crystal	space group	system	functional	remark	result
tetragonal Nb5In	P4/mmm	-	TASK	-	calculated band gap 0.00 eV
Cd3S2Te	Imm2	(010) surface, 12.8 Å film	DFT-LDA	doubtful: it includes the strain energy of another functional's geometry	surface energy 0.51 J/m²
Zr2O	P42/mnm	(001) surface, 8.1 Å film	hybrid DFT (HSE06)	doubtful: it includes the strain energy of another functional's geometry	surface energy 1.88 J/m²
orthorhombic Co4Ni5Pt	Amm2	-	EAM (force field)	-	shear modulus (Hill average) 69.25 GPa; Young's modulus (Hill average) 184.9 GPa; highest zone-centre vibration of the computed cell 309.4 cm⁻¹; energy of mixing from Co2Pt3 and Co2Ni3 in the I4/mmm structure -26.62 meV/atom; Poisson's ratio (Hill average) 0.335; longitudinal speed of sound in a polycrystal 5.105 km/s